Computed values

tetragonal Ru₄CoAl₃ in P4/mmm was studied in GGA-PBEsol (remark: not the ground state), where its E_f equals -0.38 eV/atom.

hexagonal Ba₃Mg₃In₂Ga in P-62m was studied in LDA, where its E_f equals -0.36 eV/atom.

Within SCAN+rVV10, monoclinic Fe₂Te in C2/m (remark: doubtful: it includes the strain energy of another functional's geometry) is found to have an E_f of 0.03 eV/atom.

Within r²SCAN, V3GaO8 in Cm (spins ferromagnetic) is found to have an E_f of -2.50 eV/atom.

Within SCAN, trigonal BeCd₅S₄Te₂ in P3m1 (remark: doubtful: it includes the strain energy of another functional's geometry) is found to have an E_f of -0.68 eV/atom.

Within SevenNet-l3i5 (machine-learned potential), hexagonal MgAu₂Ga in P6₃/mmc is found to have an E_f of -0.43 eV/atom.

V5C4N in R-3m was studied in GGA-PBEsol, where its E_f equals -0.66 eV/atom.

rhombohedral CdHg₂Zn₂S₅ in R3m was studied in GGA-PBEsol, where its E_f equals -0.51 eV/atom.

C18H15BrF3NO in P1 was studied in r2SCAN+D3(BJ), where its E_f equals -0.30 eV/atom.

triclinic P₈Se₁₁O in P1 was studied in MACE-MPA-0+D3(BJ) (machine-learned potential), where its E_f equals -0.11 eV/atom.

Within r²SCAN, orthorhombic ZrNbHg₆ in Amm2 is found to have an E_f of 0.06 eV/atom.

hexagonal CuCNTe in P6₃mc was studied in r²SCAN, where its E_f equals 0.30 eV/atom.

Within RPA@r2SCAN, Bi3AlO in Pm-3m (remark: doubtful: it includes the strain energy of another functional's geometry) is found to have an E_f of 0.02 eV/atom.

Within r²SCAN, Rb3SbF6 in R3 is found to have an E_f of -2.82 eV/atom.

trigonal Sr₃Sc₂ZrO₉ in P-3m1 was studied in r²SCAN, where its E_f equals -3.22 eV/atom.

Within PET-OMAD-S (machine-learned potential), monoclinic Ga₂Al₃P₅ in Cm is found to have an E_f of -0.50 eV/atom.

Within rev-vdW-DF2, orthorhombic PbSnSe₂ in Amm2 is found to have an E_f of -0.50 eV/atom.

In the lab, Na3AlF6 (P21/c) shows a formation enthalpy of -3305.4 kJ/mol (298 K). Within r²SCAN, tetragonal Na₃AlF₆ in I4/mmm is found to have an E_f of -3.28 eV/atom.

Within GGA-PBEsol, hexagonal Ti₂SC in P6₃/mmc is found to have an E_f of -1.39 eV/atom.

cubic NiW in Pm-3m was studied in GGA-PBEsol, where its E_f equals 0.32 eV/atom.

Within GGA-PBEsol, trigonal Eu₂ZnH₆ in P-3m1 is found to have an E_f of -0.46 eV/atom.

Within GGA-PBEsol, monoclinic Cd₃Mg₃SSe₅ in Cm is found to have an E_f of -0.90 eV/atom.

Within HSE06, InB6Sb7 in R3 is found to have an E_f of 0.35 eV/atom.

Within r²SCAN, orthorhombic Zn₂AlNSe₂ in Cmc2₁ is found to have an E_f of -0.89 eV/atom.